compound; system; theory; remark; mean length of the Ge atom's bonds to the host (in an adatom's place) [Å]; mean length of the Ge atom's bonds to the host (in the top atomic layer (a site that bears an adatom)) [Å]; mean length of the Ge atom's bonds to the host (in the top atomic layer (a threefold site)) [Å]; mean length of the Ge atom's bonds to the host (in the third atomic layer) [Å]; mean length of the Ge atom's bonds to the host (in the fifth atomic layer) [Å]
clean InN(0001)-(2×2) surface with In adatoms; neutral Ge atom on In's site, 1.30 nm² cell; r2SCAN+rVV10; the polar slab has an unscreened field; 2.64; 2.14; 1.83; 1.91; 1.90